Calculated properties

[r²SCAN+rVV10] AlAsMg2N4 (I-4, #82): density = 3.74 g/cm³, energy above competing phases = 11 meV/atom, cohesive energy = 4.64 eV/atom
[DFT-PBEsol] intermetallic Fe7Ga4Al20 (Pm-3, #200): density = 4.65 g/cm³, energy above competing phases = 11 meV/atom
[r²SCAN+U] Pb3Cu8ZnO8 (lead copper zinc oxide) (C2, #5): density = 7.51 g/cm³, energy above competing phases = 44 meV/atom
[r²SCAN+rVV10] AlGa4In3S8Se12 (P1, #1): density = 4.47 g/cm³, energy above competing phases = 69 meV/atom, cohesive energy = 3.39 eV/atom
[r²SCAN+rVV10] GeSi5 (I-4m2, #119): density = 2.89 g/cm³, energy above competing phases = 5 meV/atom, cohesive energy = 4.69 eV/atom
[DFT-r2SCAN] Sc4Zr3NbN8 (scandium zirconium niobium nitride) (I4/mmm, #139): density = 5.95 g/cm³, energy above competing phases = 40 meV/atom, cohesive energy = 6.88 eV/atom, states at Fermi level = 0.25 per eV per atom
[DFT-r2SCAN] InGa3N4 (indium gallium nitride) (Cm, #8): density = 6.37 g/cm³, energy above competing phases = 55 meV/atom, cohesive energy = 4.22 eV/atom
[DFT-r2SCAN] intermetallic CaCu2Al (P6_3/mmc, #194): density = 4.21 g/cm³, energy above competing phases = -12 meV/atom, cohesive energy = 3.65 eV/atom, states at Fermi level = 0.39 per eV per atom